DFT results

polar orthorhombic (Pca21) ZrO$_2$ with Sc on 9.38% of the cation sites and V on 9.38% of the cation sites, stress-free, Zr$_{26}$Sc$_3$V$_3$O$_{64}$ SQS supercell, one configuration by GGA-PBEsol (remark: not checked against measurements) => Hill bulk modulus 165 GPa, Hill shear modulus 69 GPa
A-lanthanum oxide, Ni-for-La substitution by r²SCAN => distance from the Ni atom to its nearest neighbour, O (charge -2) 1.91 Å, displacement of the Ni atom from the lattice site (charge -2) 1.17 Å, distance from the Ni atom to its nearest neighbour, O (charge -3) 1.85 Å, displacement of the Ni atom from the lattice site (charge -3) 1.31 Å
NH$_2$-functionalized α-cristobalite SiO$_2$(101) (4.9 groups/nm²), Cl atom (in Cl3Hf; bonded to Hf; one of 3 alike) of the adsorbed product of the step N-H* + HfCl4 → N-HfCl3* + HCl, 0.61 nm⁻² coverage by r2SCAN ΔSCF on r2SCAN+rVV10 geometries (remark: not checked against measurements; one of several forms of this termination; the surface is metastable, as it has a lower form; the product may have lower forms) => core-level Cl 2p3/2 binding-energy shift (relative to Cl bonded to Hf in gaseous HfCl4) -3.68 eV, initial-state part of the Cl 2p3/2 shift (relative to Cl bonded to Hf in gaseous HfCl4) -2.96 eV, final-state (screening) part of the Cl 2p3/2 shift (relative to Cl bonded to Hf in gaseous HfCl4) -0.72 eV
clean RuAl(110), C atom (in C5CrO5; bonded to O and Cr, and to 2 Ru and Al of the surface; one of 2 alike) of reacted Cr(CO)6 (split into C5CrO5 (on Al and Ru) and CO (on Al and Ru)), 1.00 nm⁻² coverage by r2SCAN on r2SCAN+rVV10 geometries (remark: other products may be lower) => Bader charge of C (ground state) 0.17 e, Bader charge of C (with the core hole, counting its charge) -0.45 e, adsorbate's gain of Bader electrons with the core hole (which overstates the charge transfer) 1.04, range of the initial-state C 1s shifts over the like atoms (highest less lowest) 0.31 eV
the coincidence interface of Cu(111) with N-terminated wurtzite AlN(000-1), matched at 13:9 surface cells, rotated by 13.9°, AlN strained by -2.2% and -2.2% by GGA-PBEsol (remark: not checked against measurements; an idealized interface; the clean interface may be only metastable) => work of cleaving inside the Cu, leaving its interfacial layer attached 3.47 J/m²
electron-impact cracking of SiHBrI$_2$ gas to SiHI$_2$⁺ + Br + 2e⁻ by r2SCAN-D4//ωB97X-D3(BJ) (remark: not checked against measurements) => thermochemical threshold energy at 0 K 11.13 eV
amorphous phase of La$_2$Si$_2$O$_7$, reaction Si-O + H2O → Si-OH + H-O of one molecule with one Si-O bond, one typical bond, r(Si–O) = 1.64 Å, CN(attacked Si) = 4 O, CN(leaving O) = 1 Si + 2 La, θ at O = 95°, 118° relative to the bond by r2SCAN on r2SCAN+rVV10 geometries (remark: barely checked against measurements; a learned potential made the glass; other bonds change too; probably about 0.2 eV too low, to judge by coupled cluster on molecules; the search is unsure in glasses with a metal; the highest of 3 saddles; includes the molecule's move from another atom, where it may react more easily; a higher saddle may lie on the way) => activation barrier (from the molecule's lowest state beside the bond) 1.52 eV
NbSi$_2$ (niobium disilicide) (P6$_2$22), unsupported (0001) film with a thickness of 0.44 nm, made, 2 ML, T = 300 K, I ∥ [11-20] by r²SCAN (remark: not checked against measurements) => ballistic conductance per width (Fermi level shifted by -0.2 eV) 3.13 G₀/nm, ballistic conductance per width (Fermi level shifted by -0.1 eV) 3.42 G₀/nm, ballistic conductance per width (Fermi level shifted by +0.1 eV) 3.57 G₀/nm, ballistic conductance per width (Fermi level shifted by +0.2 eV) 3.19 G₀/nm
clean MgO(100) surface, recoil ejection of Mg from the surface, T = 0 K, cell area A = 1.41 nm², E$_{recoil}$ = 12.64 eV, outward and ⊥ surface, Mg bound to 5 substrate O atoms, height −0.04 Å relative to the topmost atom, single trajectory by r2SCAN molecular dynamics => rise of the Mg (at 62.32 fs) 3.52 Å, rise of the Mg (at 86.32 fs) 4.03 Å
SiH$_4$* on Br-precovered Mo(110), 6.2 Br nm⁻², slab cell with a surface area of 1.12 nm² by rev-vdW-DF2 (remark: an adsorbed state may be short-lived; it may split as it lands) => net Bader charge on the adsorbate -0.57 e, work function change on adsorption 0.13 eV, highest harmonic wavenumber of the adsorbate 2135 cm-1
MoSi$_2$ (molybdenum disilicide) (I4/mmm), interstitial Ru atom by r²SCAN (remark: not checked against measurements; may not be converged with the cell's size) => solution energy (against bulk Ru) 5.50 eV
c-indium oxide, In vacancy, at the In site with 6 O neighbors (average distance 2.19 Å), spin moment 0 μB in the -1 charge state and 1 μB in the -2 charge state, with the -1 charge state in a metastable structure by HSE06 (remark: one charge is never the lowest (negative U); a lower electronic state was found; such energies were too low in their lab check) => vertical emission energy if radiative (electron capture at charge -1) 1.93 eV
clean CoSi$_2$(111) surface with Si–Co–Si trilayer termination, Si atom (in SiH3; bonded to 3 H, and to Co of the surface) of reacted Si2H6 (split into SiH3 (on Co) and SiH3 (on Co and Si)), 0.91 nm⁻² coverage by r2SCAN on r2SCAN+rVV10 geometries (remark: other products may be lower) => Bader charge of Si (ground state) 1.96 e, Bader charge of Si (with the core hole, counting its charge) 1.04 e, adsorbate's gain of Bader electrons with the core hole (which overstates the charge transfer) 0.97
layer of Br* adatoms on Si-terminated TiSi(210) (axis convention b < c < a), slab cell with a surface area of 0.97 nm² by optB88-vdW//rev-vdW-DF2 (remark: not checked against measurements) => mean formation energy per adsorbate (9.2 per nm², against Br2(g)) -1.53 eV, mean formation energy per adsorbate (10.3 per nm², against Br2(g)) -1.31 eV
clean Si(100)-p(2×2) with buckled dimers, I atom (in I3Ti; bonded to Ti, and to Si of the surface; one of 2 alike) of reacted TiI4 (split into I3Ti (on Si) and I (on Si)), 0.85 nm⁻² coverage by r2SCAN ΔSCF on r2SCAN+rVV10 geometries (remark: not checked against measurements; other products may be lower) => core-level I 3d5/2 binding-energy shift (relative to I bonded to Ti in gaseous titanium tetraiodide) -1.09 eV, initial-state part of the I 3d5/2 shift (relative to I bonded to Ti in gaseous titanium tetraiodide) 0.59 eV, final-state (screening) part of the I 3d5/2 shift (relative to I bonded to Ti in gaseous titanium tetraiodide) -1.68 eV
baddeleyite (zirconia), defect pair of an interstitial H atom and an interstitial F atom, charge +1, spin 1/2, about C1 symmetry, nucleus: O with 3 Zr at 2.07 to 2.18 Å and 1 O at 2.25 Å, 2.25 Å from the atom with the most spin by r2SCAN on HSE06 geometries => quadrupole coupling eQVzz/h of ¹⁷O -3.11 MHz, net spin on the atom (in its Voronoi cell) 0.214 electrons
aqueous equilibrium [Bi(NH3)2(H2O)6]³⁺ ⇌ [Bi(NH3)2(OH)(H2O)3]²⁺ + 2 H2O + H⁺ by DLPNO-CCSD(T)/CBS//B3LYP-D4 plus ωB97M-V/SMD solvation with no outer waters and a literature proton hydration energy (remark: the same calculation in ωB97M-V/SMD missed its lab check; the method's mean absolute error on like measurements is 4.4 log units) => pKa at 25 °C -5.5
the reaction RhH(CO)* → RhH* + CO* on Rh(111) by rev-vdW-DF2 (remark: this method puts whole depositions too far uphill) => reaction energy (each species adsorbed separately) 0.13 eV
β-silicon nitride (P6$_3$/m), defect pair of an interstitial O atom and a P-for-Si substitution, lowest-energy configuration for each charge state by HSE06 (remark: the pair may not be bound; the supercell may bias an open shell's anisotropy; not checked against measurements) => transition level above the valence band top at a hydrostatic volume change of -1.5% (+1/0) 1.313 eV, transition level above the valence band top at a hydrostatic volume change of +1.5% (+1/0) 1.386 eV, transition level above the valence band top at +2% biaxial strain in the (001) plane (+1/0) 1.205 eV, transition level above the valence band top at -1% strain under uniaxial stress along [100] in the most favourable orientation (+1/0) 1.419 eV, transition level above the valence band top at +1% strain under uniaxial stress along [100] in the most favourable orientation (+1/0) 1.423 eV
isolated neutral Li–Al atom pair, lowest electronic state found, classical scattering, repulsive part of the potential, Li projectile on a stationary Al target, lab-frame energy by scalar-relativistic r2SCAN (remark: not checked against measurements) => nuclear stopping cross section (at 126 eV) 54.6 eV Å², nuclear stopping cross section (at 377 eV) 76.9 eV Å², nuclear stopping cross section (at 1257 eV) 82.5 eV Å², nuclear stopping cross section (at 3772 eV) 74.6 eV Å²
a 2-atom Al cluster on Ru(0001), with a quarter layer of O in hcp hollows (2×2), lowest flat-lying form by r2SCAN+rVV10 (remark: the slab's magnetism may be an artefact) => shortest Al-Al distance within the cluster 2.61 Å, shortest distance to a surface O atom 1.83 Å, net Bader charge on the cluster 2.24 e, net Hirshfeld spin moment on the cluster 0.0 μB, adhesion energy against the free cluster frozen in this shape (positive if bound) 6.56 eV
wurtzite-type AlN with scandium on 25% of the cation sites, segregated to every second (0001) plane, Al$_{36}$Sc$_{12}$N$_{48}$ cell at its equilibrium lattice parameters by LDA (remark: the same calculation in r2SCAN+rVV10 missed its lab check) => optical permittivity perpendicular to c 5.20, optical permittivity along c 5.33
aqueous cleavage of the Si-O bond of Si(OH)3-OAs(OH)2 (a cluster model of arsenic-doped oxide) by HF with H3O⁺, with 3 extra water molecules treated explicitly, 1 mol L⁻¹ preassembled etchant, via an associative pathway by ωB97M-V/SMD//B3LYP-D4 (remark: this method missed its lab check; in ωB97M-V/SMD it lies below a neighboring minimum, so is no barrier from that side) => Gibbs energy of the third transition state relative to the separated reactants (H transfer, 25 °C) 32.3 kJ/mol
wurtzite GaN co-doped with Li (16.7% of cation sites) and Nb (16.7% of cation sites), zero stress, single Ga$_{32}$Li$_8$Nb$_8$N$_{48}$ SQS, monodomain state by HSE06 (remark: not checked against measurements) => piezoelectric constant e33 0.77 C/m², piezoelectric constant e31 -0.34 C/m², piezoelectric constant e15 -0.17 C/m², piezoelectric constant e31,f of a clamped film -0.67 C/m²
otherwise H-covered Si0.5Ge0.5(001)-2×1, strained to the lattice of Si (−2.0%), reaction Ge2H6(g) → GeH3* + GeH3* (dissociative adsorption) at the two atoms of one dimer (bare Ge and bare Ge), 2.36 nm² cell by transition-state theory on HSE06-D3(BJ)//r2SCAN+rVV10 with a ωB97M-V cluster correction (remark: r2SCAN+rVV10 missed its lab check on barriers; one random arrangement of the alloy) => log10 of the rate constant of crossing the barrier in s⁻¹ (from the adsorbed state, 800 °C) 6.8, log10 of the rate constant of crossing the barrier in s⁻¹ (from the adsorbed state, 1000 °C) 7.7
Ir(acac)(CO)$_2$ + CH$_3$CH$_2$I → Ir(C$_2$H$_5$)(acac)I(CO)$_2$ (gas-phase oxidative addition), acac: acetylacetonate by r2SCAN-D4//ωB97X-D3(BJ) (remark: the same calculation in ωB97M-V missed its lab check on activation energies; backside and radical paths weren't searched) => activation enthalpy at 298 K (from separated reactants, singlet path) 150.3 kJ/mol
otherwise clean GaAs(111)A-2×2, reaction C2H5* → H* + C2H4(g) (β-hydride elimination; the group's β H atom goes to a surface Ga atom that is two bonds from its site) at two bonded surface atoms (Ga-C2H5 and bare As), in-plane supercell area 1.66 nm² by HSE06-D3(BJ)//r2SCAN+rVV10 (remark: not checked against measurements) => activation barrier 1.88 eV, reverse barrier (from the adsorbed products) 0.75 eV
single Hf adatom on 1L-MoS$_2$ by GGA-PBEsol (remark: the same calculation in r2SCAN+rVV10 missed its lab check on metal adatoms; the adatom is metastable, as it's lower once it enters or rearranges the surface) => adsorption energy from the free atom (negative if bound) -3.357 eV
amorphous In-Zn oxide (In:Zn = 5:1), Zn atom (bonded to 4 O at 1.95 to 2.13 Å), defect-free, quenched sample 1 by LAK on r2SCAN geometries (remark: such values missed their lab check; a learned potential made the glass) => quadrupole coupling C_Q of ⁶⁷Zn 20.4 MHz
ionizing electron–ZrF$_3$(OH) collision producing ZrF$_3$ + OH⁺ + 2e in the gas phase by ωB97M-V//ωB97X-D3(BJ) (remark: not checked against measurements) => thermochemical threshold energy at 0 K 18.51 eV
single Y atom on free-standing graphene with an O-doped divacancy (4 rim C atoms replaced by O) by RPBE on r2SCAN+rVV10 geometries (remark: not checked against measurements; a trap on the path costs more to leave; leaving the opening costs more) => barrier to pass through the sheet from where it lands 1.21 eV
H-terminated Ge(110), reaction Si2H6(g) + H* → SiH3* + SiH4(g) (exchange with a surface group; the molecule's Si atom gives one of its own H atoms to the leaving group, and takes the surface's) at a surface Ge atom, in-plane supercell area 1.36 nm² by HSE06-D3(BJ)//r2SCAN+rVV10 (remark: not checked against measurements) => activation barrier (from the adsorbed state) 1.74 eV, transition-state energy (relative to the separated reactants) 1.39 eV, reverse barrier (from the adsorbed products) 2.05 eV, overall barrier (largest rise from any state to a later one, desorption included) 1.74 eV